Calculated properties

Within GGA-PBEsol, TiGaF₆ (R3̄, rhombohedral) is found to have a density of states within about 0.4 eV of the Fermi level of 0.480 states/eV per atom, a spin polarisation near the Fermi level of 97.44 % and a largest spin moment on one atom of 0.758 μB.

An Au_Pd[0] center in PdAuO₂ (P6₃/mmc, hexagonal) (32-atom supercell) was studied in r2SCAN meta-GGA, where its density of states within about 0.4 eV of the Fermi level equals 0.537 states/eV per atom.

An Al_Ni center (10-fold site) in PtPd₃Ni₄Si₈ (Pm, monoclinic) (1/8 substitution) was studied in BEEF-vdW, where its density of states within about 0.4 eV of the Fermi level equals 0.312 states/eV per atom.

Ba2Pt4NiGe3 (P-4m2) was studied in HISS, where its density of states within about 0.4 eV of the Fermi level equals 0.490 states/eV per atom.

A Zr_Y center in YIr₂Si₂ (Cmme, orthorhombic) (1/6 substitution) was studied in optB88-vdW, where its density of states within about 0.4 eV of the Fermi level equals 0.454 states/eV per atom.

Within optPBE-vdW, Ca substituting for Y (site 2 of 2) in YPtAs (P63/mmc) (6.25% Ca) is found to have a density of states within about 0.4 eV of the Fermi level of 0.265 states/eV per atom.

A V_O[0] center (site 2 of 5) in Y₃WO₇ (C222₁, orthorhombic) (44-atom supercell) was studied in r2SCAN meta-GGA, where its density of states within about 0.4 eV of the Fermi level equals 0.027 states/eV per atom.

Within r2SCAN meta-GGA, Au substituting for Cu (site 2 of 4) in MnCu6Ga (Amm2) (1 in 24) is found to have a density of states within about 0.4 eV of the Fermi level of 0.333 states/eV per atom, a net spin moment of the cell of 0.086 μB and a largest spin moment on one atom of 4.067 μB.